Calculated properties

When an O atom (bonded to 1 In and 3 Zn; 2.71 Å from the defect) at an O vacancy (charge 0; the missing O was bonded to 1 In, 1 Ga and 2 Zn; nearest metals Ga at 1.5 Å, In at 1.9 Å, Zn at 2.2 Å, Zn at 2.5 Å and In at 3.5 Å) in amorphous InGaZnO4 cooled from the melt at 270 K/ps is calculated with DFT (r2SCAN) (remark: not checked against measurements; a learned potential made the glass; with the core hole its sign may differ), the initial-state O 1s binding energy relative to the average for oxygen in the defect-free film is 0.21 eV and the O 1s binding energy shift without final-state effects, relative to the same atom in the absence of the defect is 0.25 eV.